{"compound": "tetragonal P42/nmc phase of ZrO₂ with Ge on 6.25% of the cation sublattice and charge-uncompensated vacancies on 1.56% of the O sublattice", "system": "stress-free, one quasi-random Zr30Ge2O63 cell", "method": "PBEsol", "remark": "the same calculation in r2SCAN+rVV10 missed its lab check", "relative energy with respect to the ferroelectric Pca2_1 phase [meV per formula unit]": -13.6}
{"compound": "substitutional Ag at the Si site 2.1 Å below the Ru/Si-terminated CsCl-type RuSi(110) surface", "method": "rev-vdW-DF2", "Ag height above the topmost atoms of the clean surface [Å]": -2.11, "Δr(Ag) relative to the lattice site [Å]": 0.01, "minimum Ag–Ru interatomic distance [Å]": 2.58, "minimum Ag–Si interatomic distance [Å]": 2.90, "q_Bader(Ag) [e]": -0.04, "largest host-lattice atomic displacement u_max [Å]": 0.15}